Computed values

* trigonal Hf3Zr2S8Te2 [P-3m1], neutral point defect S_Te, 45 atoms per supercell: HSE06+D3(BJ) N(E) within ~0.4 eV of EF 0.156 states/eV per atom
* orthorhombic perovskite lutetium cobaltite, (100) slab, thickness t = 10.8 Å: HSE06 computed VBM–CBM gap 2.8 eV
* tetragonal Cs2NaAuF6 [I4/mmm], point defect S_F (6-fold site), 1-in-18 replacement: WC net μ_spin per cell 1 Bohr magnetons, maximum local spin moment 0.677 Bohr magnetons
* tetragonal Y2Pd6B [P4/mmm], neutral point defect Va_Pd (14-fold site), 36 atoms per supercell: rMS-RPBEl N(E) within ~0.4 eV of EF 0.276 states/eV per atom
* trigonal TaWN [P31m], point defect S_N (site 2 of 2), 1-in-9 replacement: LDA (remark: doubtful: it includes the strain energy of another functional's geometry) ΔE_sub 3.8 eV
* monoclinic Cs4PdPtNi2H12 [C2/m]: PET-OMat-S (machine-learned potential) Hill shear modulus 11.27 GPa, Young's modulus E in the Hill approximation 29.11 GPa, largest normal-mode wavenumber at the simulation cell's Brillouin-zone center 1533 1/cm, ΔE_mix vs. P-3m1 Cs2PdNiH6 and P-3m1 Cs2PtNiH6 3.518 meV per atom, ν (Hill average) 0.292, longitudinal wave speed cL in a polycrystal 2.882 km s⁻¹
* trigonal Fr3HCl2 [P-3m1], point defect Ba_Fr (next to 3 Cl and 3 H), 1-in-12 replacement: HSE06 (remark: doubtful: the cell, or its vacuum, may be too small for this result) computed largest energy gap near the Fermi level 2.861 eV, computed HOMO-LUMO energy gap ΔEHL 0.184 eV
* tetragonal Mg2WRh3 [P4/mmm], point defect Au_Rh (next to 8 Mg and 4 Rh), 1-in-12 replacement: BEEF-vdW ΔE_sub -0.3 eV